DFT results

Calculations on Cd2MgHg2ZnS6 (No. 8) (-2% equibiaxial strain in (001)) with r2SCAN meta-GGA yield a lattice constant a of 14.83 Å, a b-axis length of 3.997 Å, a unit-cell parameter c of 9.916 Å, a density of 5.311 g/cc, an average distance from each atom to its closest neighbor of 2.442 Å and a shortest Hg–X distance (X in the first shell) of 2.518 Å.

Calculations on In2Ga3AsSb4 (No. 160) with PET-OMat-S+D3(BJ) (machine-learned potential) yield a volume of 30 Å³/atom.

Calculations on Ga5AlAs4Bi2 (No. 156) with WC (remark: doubtful: it includes the strain energy of another functional's geometry) yield an E_form of -0.1 eV per atom.

With DFT (PBEsol), we obtain for Sc2ZrTiAg8 (No. 139) an E_form of -0.2 eV per atom.

Calculations on MgCdSi2P4 (No. 82) with BEEF-vdW yield an E_form of -0.3 eV per atom.

Calculations on SrRhAl6 (No. 123) with r²SCAN+SOC yield an E_form of -0.5 eV per atom.

Calculations on Tl3TeI (No. 12) with HSE06 hybrid DFT yield a computed direct band gap of 1.279 eV.

Calculations on RbCl2 (No. 139) with MACE-MPA-0 (machine-learned potential) yield a lowest optical phonon frequency at Γ (imaginary shown as negative) of 36.63 cm-1.

Calculations on TaZrWMo (No. 99) with SCAN+rVV10 yield an E_form of 0.0 eV per atom.

With optB88-vdW, we obtain for C54 TiSi2 (Fddd) (-0.8% biaxial strain in the (100) plane) a density of states N(E) averaged over approximately E_F ± 0.2 eV of 0.366 states/eV per atom.

With MACE-MPA-0 (machine-learned potential), we obtain for AgCNS (No. 160) (ε_[1-100] = +0.5%, uniaxial) a strain-induced change in total energy of -0.548 meV/atom and a uniaxial stress σ (positive in tension) of -0.158 GPa.

Calculations on CsFeF6 (No. 166) with B3LYP yield a bulk modulus B_0 of 11 GPa.

With SOGGA11, we obtain for ZnTlInSnP4 (I-4) an E_form of -0.1 eV per atom.

Calculations on Na2CdSnBr6 (No. 146) with DFT (PBEsol) yield a hole eff. mass (directional harmonic avg.) of 1.178 m_0, a Voigt–Reuss–Hill shear modulus of 7.84 GPa, a polycrystalline Young's modulus (Hill) of 21.24 GPa, a C11 of 33.59 GPa and a C12 of 18.75 GPa.

With HSE06 hybrid DFT, we obtain for CsNaZrF6 (No. 149) a computed electronic band gap of 9.0 eV.

Calculations on HfTe2 (No. 186) (at 6 GPa) with r²SCAN+D3(BJ) yield a volume of 27 Å³/atom.